Computed values

orthorhombic Eu₂AuGe₃ (111) in Fmmm, terminated by 2 Ge over 2 Eu
functional: r2SCAN
tensile surface stress averaged over directions: 1.0 N/m

orthorhombic MgHg₂S₃ (100) in Cmc2₁, terminated by HgS over MgS
functional: r2SCAN+rVV10
tensile surface stress averaged over directions: 0.1 N/m

Sr2Zn2As3 in C2/m, (111) surface, ending in Sr over Zn
functional: r2SCAN
tensile surface stress averaged over directions: 0.2 N/m

orthorhombic Co₅Ga₃ (110) in Cmmm, terminated by a half-occupied layer of CoGa over CoGa and 2 Co
functional: r2SCAN
tensile surface stress averaged over directions: 2.3 N/m

KSn2Br5 in I4/mcm, (101) surface, ending in half a plane of Br over Br and Sn
functional: r2SCAN+rVV10
tensile surface stress averaged over directions: 0.1 N/m

rhombohedral MgHf₂Rh₄Zn (011̄8) in R3̄m, terminated by MgHf₂Rh₄Zn over MgHf₂Rh₄Zn
functional: r2SCAN
tensile surface stress averaged over directions: 2.7 N/m

Zr2N2Se in P63/mmc, (0001) surface, ending in half a plane of Se over Zr
functional: r2SCAN
tensile surface stress averaged over directions: 0.1 N/m

C4H10N2O10Zn in C2/c, (100) surface, ending in O over 2 H
functional: r2SCAN+rVV10
tensile surface stress averaged over directions: -0.3 N/m

tetragonal Pd₅InAs (112) in P4/mmm, terminated by 2 Pd over PdInAs
functional: r2SCAN
tensile surface stress averaged over directions: 1.6 N/m

tetragonal UPb (001) in I4₁/amd, terminated by UPb over UPb
functional: r2SCAN
tensile surface stress averaged over directions: 0.7 N/m

rhombohedral Sr₃Au₂ (101̄1) in R3̄, terminated by Au over Sr
functional: r2SCAN
tensile surface stress averaged over directions: 0.1 N/m

Gd3MnAlS7 in P63, (10-10) surface, ending in half a plane of Mn over 2 S
functional: r2SCAN
tensile surface stress averaged over directions: -0.2 N/m

tetragonal Zr₂Cu (101), terminated by a half-occupied layer of Cu over Zr
functional: r2SCAN
tensile surface stress averaged over directions: 1.8 N/m

tetragonal Sr₂Cr₃As₂O₂ (118) in I4/mmm, terminated by a half-occupied layer of Cr over Sr
functional: r2SCAN
tensile surface stress averaged over directions: 0.0 N/m

tetragonal BaCdSbF (100) in P4/nmm, terminated by BaCdSbF over BaCdSbF
functional: r2SCAN+rVV10
tensile surface stress averaged over directions: 0.0 N/m

Sn5TeSe4 in I4, (100) surface, ending in half a plane of SnTe over SnSe
functional: r2SCAN+rVV10
tensile surface stress averaged over directions: -0.1 N/m

triclinic C₅H₅CoN₅O₃ (001) in P1̄, terminated by H over HO
functional: r2SCAN+rVV10
tensile surface stress averaged over directions: 0.1 N/m

tetragonal CaNi₅Ge₃ (001) in P4/mbm, terminated by a half-occupied layer of Ca over Ge
functional: r2SCAN
tensile surface stress averaged over directions: 0.9 N/m

monoclinic Mg₂TaN₃ (201̄) in C2/c, terminated by Mg₂TaN₃ over Mg₂TaN₃
functional: r2SCAN
tensile surface stress averaged over directions: 2.6 N/m

TiRh4In3 in I4/mmm, (114) surface, ending in TiRh4In3 over TiRh4In3
functional: r2SCAN
tensile surface stress averaged over directions: 2.8 N/m

hexagonal Nd₃BeCrS₇ (101̄0) in P6₃, terminated by Nd over S, S and BeS
functional: r2SCAN
remark: 4f levels left out
tensile surface stress averaged over directions: 0.4 N/m

β-BaZn2As2 in I4/mmm, (101) surface, ending in As over Zn
functional: r2SCAN
tensile surface stress averaged over directions: 0.1 N/m

cubic AgCr₂S₄ (111) in Fd3̄m, terminated by a half-occupied layer of Cr over Ag
functional: r2SCAN
tensile surface stress averaged over directions: -0.1 N/m

cubic In (110) in Fm3̄m, terminated by a half-occupied layer of In over In
functional: r2SCAN
tensile surface stress averaged over directions: 0.3 N/m

hexagonal SrCo₂Al₉ (101̄0) in P6/mmm, terminated by a half-occupied layer of SrAl over 2 Al
functional: r2SCAN
tensile surface stress averaged over directions: 0.3 N/m

Ca2Pd2Ga in C2/c, (110) surface, ending in Ca over Pd
functional: r2SCAN
tensile surface stress averaged over directions: 1.1 N/m

monoclinic PdSeO₄ (111̄) in C2/c, terminated by O (out of SeO₂) over SeO (out of SeO₂) and O
functional: r2SCAN
tensile surface stress averaged over directions: -0.3 N/m

monoclinic CsAuCl₄ (001) in C2/c, terminated by a half-occupied layer of Cs over Cl
functional: r2SCAN+rVV10
tensile surface stress averaged over directions: -0.1 N/m

Sb in Pm-3m, (110) surface, ending in half a plane of Sb over Sb
functional: r2SCAN+rVV10
tensile surface stress averaged over directions: 0.3 N/m

hexagonal HoCuPb (101̄0) in P6₃mc, terminated by CuPb over 2 Ho
functional: r2SCAN
tensile surface stress averaged over directions: 1.0 N/m

hexagonal HoAgPb (101̄0) in P6₃mc, terminated by AgPb over 2 Ho
functional: r2SCAN
tensile surface stress averaged over directions: 1.5 N/m

orthorhombic Mg₂Rh₃Zn (010) in Cmmm, terminated by MgRh over RhZn
functional: r2SCAN
tensile surface stress averaged over directions: 1.5 N/m